1. monoclinic PtSeS (Pm, no. 6), Pm configuration, 46% heteroatomic pairs: PET-MAD-S 1.6 (machine-learned potential) (remark: doubtful: it includes the strain energy of another functional's geometry) energy per atom referenced to the P2/m-ordered phase with 67% unlike pairs 3.745 meV atom⁻¹
2. monoclinic Au3Cu3Pt2 (P2/m, no. 10), P2/m configuration, 53% heteroatomic pairs: TM (remark: doubtful: it includes the strain energy of another functional's geometry) energy per atom referenced to the P2/m-ordered phase with 67% unlike pairs 49.02 meV atom⁻¹